DFT results

Crystal, Symmetry, System, Theory, Remark, Result, measured
TaZr2CN2, I4mm, -, optB88-vdW, -, electronic density of states near the Fermi level (within about 0.2 eV) 0.295 states/eV per atom, -
CaMgGe, F-43m, -, DFT (LDA), -, average electron effective mass 0.36 m₀, -
ScI3 (scandium iodide), R-3, +1.5% biaxial strain in the (0001) plane, HSE06+D3, without LO-TO splitting, highest-frequency Γ mode without LO–TO splitting 256 1/cm, -
ordered Ga0.5Al0.5As0.5Sb0.5, Pmc2_1, "+1% biaxial strain in the (100) plane, other dimensions held", DFT-HSE06, -, computed energy band gap 0.79 eV, -
Mo8NbW, P-1, -, DFT-PBEsol, -, Debye temperature ΘD from the average sound velocity 443.7 K, -
beta-NiMn, -, -, DFT-HSE06, -, electronic density of states near the Fermi level (within about 0.2 eV) 0.134 states/eV per atom; spin polarization near EF 100 %; maximum spin magnetic moment on a single atom 4.072 μB, -
CdN6, C2, at 10 GPa, rev-vdW-DF2, -, V/N 11.2 Å³ per atom, -
HfSn2GeO8, Imm2, -, PET-OMat-S+D3(BJ) (machine-learned potential), without LO-TO splitting, highest-frequency Γ mode without LO–TO splitting 777 1/cm, -
2H delafossite silver aluminate, -, -, mTASK, -, computed Eg^dir 3.560 eV, -
Pb2TiSiO6, P4/mmm, -, TPSSh, -, computed energy band gap 1.62 eV, -
CsRb2InBr2Cl2, P2/m, -, vdW-DF-cx, -, average electron effective mass 0.72 m₀, -
BaMgCu2, R-3m, -, DFT-PBEsol, -, "direction-averaged resistivity scaling figure of merit (ρ0λ) 13.93 10⁻¹⁶ Ω m²; resistivity–mean free path product in the basal plane 11.86 10⁻¹⁶ Ω m²; c-axis resistivity scaling figure of merit (ρ0λ) 21.37 10⁻¹⁶ Ω m²; Voigt-Reuss-Hill Poisson ratio ν_VRH 0.324; speed of sound (longitudinal, polycrystalline) 3.506 km/s; S-wave velocity of the polycrystalline material 1.791 km/s", -
Mg4Zn2S3Se3, P3m1, on the lattice of Cd4Zn2S3Se3, DFT-PBEsol, -, nearest-neighbor distance averaged over all atoms 2.483 Å; average Mg-site bond length (4 nearest neighbors) 2.538 Å, -
Zr3C2, P-3m1, -, vdW-DF2, -, electronic density of states near the Fermi level (within about 0.2 eV) 0.573 states/eV per atom, -
CoPt2, C2/m, -, DFT-HSE06, -, computed energy band gap 0.00 eV, -
AlBN2, P-4m2, -, DFT-r2SCAN, -, minimum optical phonon frequency ω_min at the Γ point (imaginary modes negative) 246.9 1/cm; average lattice thermal conductivity at 300 K 123.4 W/(m·K); lattice thermal conductivity perpendicular to the c axis at 300 K 142.9 W/(m·K); phonon thermal conductivity along the c-axis at 300 K 84.54 W/(m·K); directionally averaged lattice thermal conductivity at 300 K without isotope scattering 127.1 W/(m·K), -
B11 TiAu, P4/nmm, -, HSE03, -, computed energy band gap 0.00 eV, -
Ag2ScInS4, I-4, +3.6% shear strain between [001] and [100], DFT-PBEsol, -, minimum optical phonon frequency ω_min at the Γ point (imaginary modes negative) 30.87 1/cm; one-third of the trace of the high-frequency dielectric tensor 7.176; long-wavelength index of refraction (isotropic average) 2.679, -
ordered In0.5Ga0.375Al0.125P, P-4m2, -, PET-OMat-S (machine-learned potential), without LO-TO splitting, highest-frequency Γ mode without LO–TO splitting 421 1/cm, -
NiCu3In2, P-3m1, -, AM05, -, electronic density of states near the Fermi level (within about 0.2 eV) 0.309 states/eV per atom, -
Sr3Ca3CoCu2Al3, Cm, at 1 GPa, DFT-PBEsol, -, V/N 28.5 Å³ per atom, -
ordered Ba0.5Sr0.5ZnGe, P-3m1, -, DFT-r2SCAN, doubtful, ab-plane electron-phonon resistivity at 300 K 63.40 micro-ohm cm; phonon-induced electrical resistivity in the c direction at 300 K 285.9 micro-ohm cm; electron-phonon coupling strength λ 0.196; average distance an electron travels between collisions at 300 K 9.534 nm, -
ordered LiZnAs0.5P0.5, Cm, +2.4% uniaxial strain along [100], DFT-PBEsol, doubtful, one-third of the trace of the high-frequency dielectric tensor 12.75; long-wavelength index of refraction (isotropic average) 3.571, -
CsCl-type potassium hydride, -, -1.2% biaxial strain in the (001) plane, DFT-r2SCAN, -, minimum optical phonon frequency ω_min at the Γ point (imaginary modes negative) 454.1 1/cm; one-third of the trace of the high-frequency dielectric tensor 2.917; long-wavelength index of refraction (isotropic average) 1.708; optical birefringence (extraordinary minus ordinary) 0.004, "unstrained KH (Fm-3m): refractive index = 1.453 (at 589 nm, 298 K)"